Simulation summary

| formula | symmetry | method | result | expt. |
|---|---|---|---|---|
| NiAs-type magnesium polonide | - | r2SCAN+rVV10 | density 6.80 g/cm³; energy of cohesion 2.85 eV/atom | density 6.7 g/cm³ (NiAs type, calculated from lattice parameters) |
| EuF3 | P63/mmc | r²SCAN | density 7.07 g/cm³; decomposition energy ΔE$_d$ (compound minus competing phases) 27 meV atom⁻¹; energy of cohesion 5.17 eV/atom | EuF3 (Pnma): density 6.78 g/cm³ (293 K) |
| CaAl2Ge2 | P-3m1 | PBE | density 3.63 g/cm³; decomposition energy ΔE$_d$ (compound minus competing phases) -94 meV atom⁻¹; energy of cohesion 3.64 eV/atom; Fermi-level density of states 0.12 per eV per atom | - |
| zinc-blende InP | F-43m | r2SCAN+rVV10 | density 4.75 g/cm³; decomposition energy ΔE$_d$ (compound minus competing phases) -251 meV atom⁻¹; energy of cohesion 3.45 eV/atom | density 4.787 g/cm³ (300 K), cohesive energy 630 kJ/mol (heats of formation) |
| Ca$_3$Zr$_2$Nb$_2$N$_8$ | C2 | r²SCAN | density 4.89 g/cm³; energy of cohesion 6.10 eV/atom | - |
| SmCuO$_2$ | R-3m | r²SCAN | density 6.20 g/cm³; decomposition energy ΔE$_d$ (compound minus competing phases) 34 meV atom⁻¹ | - |
| Ti$_3$Hg$_2$C$_2$ | R-3m | r²SCAN | density 9.37 g/cm³; decomposition energy ΔE$_d$ (compound minus competing phases) -22 meV atom⁻¹; energy of cohesion 5.02 eV/atom; Fermi-level density of states 0.29 per eV per atom | - |
| Ni2TmP2 | No. 139 | r²SCAN | density 8.54 g/cm³; Fermi-level density of states 0.28 per eV per atom | - |
| V$_2$Mo$_5$S$_{13}$ | R3 | LDA | density 5.08 g/cm³ | - |
| Rb2BeSiO4 | F-43m | r²SCAN | density 4.20 g/cm³; decomposition energy ΔE$_d$ (compound minus competing phases) -11 meV atom⁻¹; energy of cohesion 5.29 eV/atom | - |
| SnSi$_{10}$N$_{12}$ | I-43m | r²SCAN | density 3.42 g/cm³; energy of cohesion 5.76 eV/atom | - |
| LaAl$_4$ | I4/mmm | r²SCAN | density 3.87 g/cm³; decomposition energy ΔE$_d$ (compound minus competing phases) 5 meV atom⁻¹; energy of cohesion 4.04 eV/atom; Fermi-level density of states 0.50 per eV per atom | density 4.08 g/cm³ (tetragonal, X-ray density) |
| LaScCu2 | P4/mmm | r²SCAN | density 6.41 g/cm³; decomposition energy ΔE$_d$ (compound minus competing phases) 42 meV atom⁻¹; energy of cohesion 4.11 eV/atom; Fermi-level density of states 0.75 per eV per atom | - |
| BiCdO$_2$Cl | P2$_1$/m | r2SCAN+rVV10 | density 6.97 g/cm³; decomposition energy ΔE$_d$ (compound minus competing phases) -7 meV atom⁻¹; energy of cohesion 3.61 eV/atom | - |
| BaYPd$_2$ | Pmmn | r²SCAN | density 6.75 g/cm³; decomposition energy ΔE$_d$ (compound minus competing phases) 43 meV atom⁻¹; energy of cohesion 4.30 eV/atom; Fermi-level density of states 0.68 per eV per atom | - |
| Gd$_2$Ni$_2$AlC | Immm | r²SCAN | density 7.37 g/cm³; decomposition energy ΔE$_d$ (compound minus competing phases) 8 meV atom⁻¹; energy of cohesion 5.22 eV/atom; Fermi-level density of states 0.69 per eV per atom | - |